DFT results

Formula & Symmetry & Case & Theory & Theoretical band gap [eV] & experiment \\
\hline
Si2N2O & Cmc21 & +2% uniaxial strain along [100], other dimensions held & WC & 4.88 & - \\
tetragonal HfTaB$_{2}$ & #123 & on the lattice of HfTaC2 & rSCAN & 0.00 & - \\
orthorhombic Lu$_{2}$RuCoC$_{2}$ & #47 & - & PBE & 0.00 & - \\
Hf2N & P42/mnm & at 16 GPa & SCAN & 0.00 & - \\
NaNbO3 & R3m & +0.75% biaxial strain in the (0001) plane & GW (G0W0@PBE) & 3.87 & unstrained NaNbO3 (Pbcm): band gap 3.4 eV (approximate typical value) \\
orthorhombic TaTiN$_{2}$ & #44 & on the lattice of TaVN2 & PW91 & 0.00 & - \\
ordered Sb$_{2}$S$_{0.5}$Se$_{2.5}$ & - & nanosheet & HSE06@PBE & 0.93 & - \\
3C-SiC & - & - & LDA & 1.38 & band gap 2.3 eV (β, sphalerite, 298 K) \\
monoclinic SrC$_{2}$ & #15 & on the lattice of CaC2 & r²SCAN & 1.95 & - \\
PbFCl-type ZrOS & - & -3.6% biaxial strain in the (110) plane, other dimensions held & LDA & 0.44 & - \\
rock-salt TiN & - & +1.5% biaxial strain in the (110) plane, other dimensions held & RPBE & 0.00 & unstrained TiN (rock-salt (B1), Fm-3m): band gap 0 eV (a metal, no gap) \\
HfVS4 & - & sheet & PBE & 0.00 & - \\
MgSnO3 & R3c & - & LDA & 2.37 & MgSnO3 (phase not stated): optical gap 3.38 eV (film, direct allowed, spray-deposited from 1:1 Mg:Sn solution, annealed at 500 C, Tauc plot) \\
cubic Ni$_{2}$MnIn & #225 & -0.8% biaxial strain in the (001) plane & PBEsol & 0.00 & - \\
tetragonal LuNbO$_{4}$ & #115 & - & revPBE & 1.51 & - \\
TaPtSe4 & P2/m & on the lattice of TiPtSe4 & rVV10 & 0.00 & - \\